DFT results

With r2SCAN+rVV10, we obtain for SrSn3Cl8 (Pm-3m) an electron density-of-states effective mass of 1.0 mₑ, a conduction band effective density of states Nc at 300 K of 2.7e+19 per cm³, an energy distance from the lowest conduction band to the next of 0.79 eV, a hole mass of 1.3 mₑ, a DOS effective mass m*_DOS (holes) of 2.6 mₑ and a valence-band effective DOS at 300 K of 1e+20 per cm³.
Calculations on Y₂Ni (Pnma) with r2SCAN yield a ⟨q_Bader⟩(Y) of 1.26 e and a ⟨q_Bader⟩(Ni) of -2.51 e.
Calculations on Ca2Pd4Ge3Si (P-4m2) with r2SCAN yield a Ca 3d partial density of states at the Fermi level per eV per Ca atom of 0.36, a Pd 4d partial density of states at the Fermi level per eV per Pd atom of 0.28, a Ge 4s partial density of states at the Fermi level per eV per Ge atom of 0.052, a Ge 4p partial density of states at the Fermi level per eV per Ge atom of 0.52 and a Si 3p partial density of states at the Fermi level per eV per Si atom of 0.36.
With r2SCAN, we obtain for SrLa₂Ni (R3m) a 450 nm reflectance of 46 %, a 550 nm reflectance of 47 %, a 633 nm reflectance of 57 % and a 650 nm reflectance of 58 %.
With r2SCAN shifted to the HSE06 gap, we obtain for CaB3O4(OH)3·H2O (P21) a long-wavelength refractive index of 1.59, an ion-clamped dielectric constant of 2.52, an index of refraction at 589 nm of 1.60, a long-wavelength refractive-index anisotropy of 0.025, a birefringence value (Δn) at λ = 589 nm of 0.026 and an Abbe coefficient of 88. As measured, Ca2B6O11(H2O)5 (colemanite, P21/c) has a refractive index of 1.592 (at 589 nm). As measured, CaB3O4(OH)3(H2O) (colemanite, P21/c) has a size of the birefringence of 0.028 (single crystal, at 589 nm).
Calculations on Y₄CoIn (C2/c) with r2SCAN yield a n(Y 4d) per atom summed over filled states of 2.0, a normalized first moment of the occupied Y 4d projected density of states about EF of -1.43 eV, a n(Co 3d) per atom summed over filled states of 7.9, a normalized first moment of the occupied Co 3d projected density of states about EF of -1.92 eV, a n(In 5s) per atom summed over filled states of 1.2 and a normalized first moment of the occupied In 5s projected density of states about EF of -5.67 eV.
With r2SCAN shifted to the HSE06 gap, we obtain for InNb₃(PO₄)₆ (R3) a long-wavelength refractive index of 1.77, an ion-clamped dielectric constant of 3.14, an index of refraction at 589 nm of 1.81, a long-wavelength refractive-index anisotropy of 0.012, a birefringence value (Δn) at λ = 589 nm of 0.013 and an Abbe coefficient of 24.
Calculations on Li2Al2Si3O10·2H2O (Fdd2) with r2SCAN yield a size of the Al NMR quadrupolar coupling CQ of 2.60 MHz and a highest-frequency Al NQR line of 0.714 MHz.
With r2SCAN+rVV10, we obtain for C24H30Fe4O14 (P-1) an average atomic basin volume of iron from Bader analysis of 8.5 Å3, an average atomic basin volume of hydrogen from Bader analysis of 7.0 Å3, an average atomic basin volume of carbon from Bader analysis of 7.1 Å3 and an average atomic basin volume of oxygen from Bader analysis of 14.6 Å3.
Calculations on H₂I₃ (Fdd2) with r2SCAN+rVV10 yield a plasma frequency of 5.57 eV, a vF,rms of 8.56 ×10⁵ m/s, an interconnect figure of merit ρλ of 19.0 ×10⁻¹⁶ Ω m², a lowest free-carrier plasma energy of 1.49 eV, a ħω_p (max) of 9.40 eV and a best-axis ρλ of 7.70 ×10⁻¹⁶ Ω m².
Calculations on C₁₀H₉N₃O₂ (P2₁) with r2SCAN+rVV10 yield a n(N 2p) per atom summed over filled states of 3.4 and a barycentre of the filled part of the N 2p band referenced to the valence band edge Ev of -4.08 eV.
With r2SCAN+rVV10, we obtain for CsBiBe₂Cl₈ (R3̄) an energy separation between the two highest valence bands of 0.00 eV.
Calculations on Os₂OCl₈ (C2/m) with HSE06 yield a calculated E_gap of 1.7 eV.
Calculations on SrMg₅Ge₃ (Cmcm) with r2SCAN yield an interband part of Im ε(ω) at a photon energy of 3 eV of 24 and an interband part of Im ε(ω) at a photon energy of 5 eV of 5.1.
With r2SCAN, we obtain for CaCo2ZnGe2 (P-3m1) an optical absorption per unit volume of a small spherical particle in water between 400 and 700 nm of 21 μm²/μm³ and an optical absorption per unit volume of a small spherical particle in water between 700 and 1350 nm of 6.0 μm²/μm³.
With r2SCAN+rVV10, we obtain for RbLiPa2Te5 (I4/mcm) a minimum Li–Te interatomic distance of 2.68 Å, a minimum Pa–Te interatomic distance of 3.10 Å and a minimum Rb–Te interatomic distance of 3.78 Å.
With r2SCAN, we obtain for Rh₂BiSb (P6̄m2) an optical absorption per unit volume of a small spherical particle in water between 400 and 700 nm of 21 μm²/μm³ and an optical absorption per unit volume of a small spherical particle in water between 700 and 1350 nm of 5.3 μm²/μm³.
Calculations on Ti₂MnSi₂ (P4/mbm) with r2SCAN yield a n(Ti 3d) per atom summed over filled states of 3.1, a normalized first moment of the occupied Ti 3d projected density of states about EF of -1.83 eV, a n(Mn 3d) per atom summed over filled states of 5.7, a normalized first moment of the occupied Mn 3d projected density of states about EF of -2.41 eV, a n(Si 3p) per atom summed over filled states of 3.1 and a normalized first moment of the occupied Si 3p projected density of states about EF of -3.58 eV.
Calculations on Na4Be3O5 (C2/c) with r2SCAN yield a calculated Eg^dir of 4.16 eV.
With r2SCAN, we obtain for the 99Ru Mössbauer parameters of Zr₅RuCu₄ (P4/mmm) a Ru isomer shift relative to Ru metal of 0.01 mm/s, an eQV_zz(Ru) of -0.13 mm/s, a principal component of the electric field gradient at the ruthenium site of -1.68 ×10²¹ V/m² and an EFG asymmetry parameter η at the Ru site of 0.00.
Calculations on NaAmMo₂O₈ (I4̄) with HSE06 yield a calculated Eg^dir of 3.47 eV.
With r2SCAN+U+rVV10, we obtain for Tl2MnCl4 (P21/m) a ΔE to next VB (same spin) of 0.02 eV.
Calculations on thiospinel copper thiochromite with r2SCAN yield a shear modulus of 42.2 GPa, a modulus of elasticity in tension of 111 GPa, a lateral contraction ratio ν of 0.31, a mass density of 4.13 g/cm^3, a bulk modulus of elasticity of 97.4 GPa and a universal anisotropy index A^U of 0.03.
Calculations on Na2UO2(BO3) (Cmcm) with r2SCAN+U yield a me* along c of 3.9 mₑ and an electron effective mass along [010] of 9.1 mₑ.
With r2SCAN+rVV10, we obtain for Cu₄ZrTe₄ (I4̄2m) a shear modulus of 29.3 GPa, a modulus of elasticity in tension of 75.6 GPa, a lateral contraction ratio ν of 0.29, a mass density of 6.47 g/cm^3, a bulk modulus of elasticity of 59.6 GPa and a universal anisotropy index A^U of 0.26.
Calculations on CaRu₂Ga₃ (P6/mmm) with r2SCAN yield an interband part of Im ε(ω) at a photon energy of 3 eV of 7.8 and an interband part of Im ε(ω) at a photon energy of 5 eV of 6.6.
With r2SCAN, we obtain for BaCd(SO₄)₂ (C2/m) an atomic volume of 15 Å^3/atom.
With r2SCAN+U, we obtain for RbKCrO₃ (P1̄) a valence-band effective DOS at 300 K of 5.6e+20 per cm³, a ΔE to next VB (same spin) of 0.26 eV and an energy separation between the spin-up and spin-down valence-band maxima of 1.70 eV.
With r2SCAN shifted to the HSE06 gap, we obtain for Na₂NiSeS (Cmc2₁) a long-wavelength refractive index of 2.36, an ion-clamped dielectric constant of 5.58, an index of refraction at 589 nm of 2.58, a long-wavelength refractive-index anisotropy of 0.515, a birefringence value (Δn) at λ = 589 nm of 0.682 and a direct absorption edge (α = 1 μm⁻¹) of 2.68 eV.
With r2SCAN+rVV10, we obtain for AgZnBi (C2/m) a shear modulus of 17.7 GPa, a modulus of elasticity in tension of 48.1 GPa, a lateral contraction ratio ν of 0.36, a mass density of 9.53 g/cm^3, a bulk modulus of elasticity of 53.7 GPa and a universal anisotropy index A^U of 1.8.
With r2SCAN, we obtain for MgRhCu (Imma) a ΔEf of -0.2 eV atom⁻¹.
Calculations on C3H4Cl2CuN2S (P21/c) with r2SCAN+rVV10 yield a ⟨q_Bader⟩(Cu) of 1.07 e, a ⟨q_Bader⟩(C) of 0.27 e, a ⟨q_Bader⟩(N) of -0.80 e, a ⟨q_Bader⟩(H) of 0.12 e, a ⟨q_Bader⟩(S) of 0.50 e and a ⟨q_Bader⟩(Cl) of -0.63 e.